{"formula": "zinc blende Al0.67Sc0.33N with C on 4.17% of the anion sites and O on 4.17% of the anion sites", "case": "no applied stress, one SQS realization with cell contents Al32Sc16C2N44O2", "xc": "LDA", "remark": "not checked against measurements", "lattice parameter a [Å]": 4.502}
{"formula": "Zn on Hf's site near the interface of amorphous HfO2 on amorphous InGa3Zn2O8", "case": "5.6 Å into the amorphous HfO2 from interface 2, at a site bonded to 7 O", "xc": "HSE", "remark": "one site in one model", "total spin moment in charge state +1 [Bohr magnetons]": 1, "shortest interatomic distance from the Zn atom to a bonded neighbour, O, charge state +1 [Å]": 1.954, "IAO charge of the Zn atom, charge state +1 [e]": 1.54, "max. Hirshfeld spin per atom (O, q = +1) [Bohr magnetons]": 0.51}